First-principles data

Formula; Symmetry; Case; Theory; Total energy per atom referenced to zero strain [meV atom⁻¹]; Uniaxial stress σ (positive in tension) [GPa]
GeSc2SeTe3; Imm2, orthorhombic; uniaxial strain ε = +1.5% along [001]; DFT (PBEsol); 1.950; 1.642